DFT results

- In/W(100) (single adatom): r2SCAN+rVV10 (remark: the slab's magnetism may be an artefact) distance to the nearest W atom (at its lowest site) 2.85 Å, height above the clean surface's outermost atom (at its lowest site) 1.64 Å, Bader charge (at its lowest site) -0.19 e, magnitude of its Hirshfeld spin moment (at its lowest site) 0.00 μB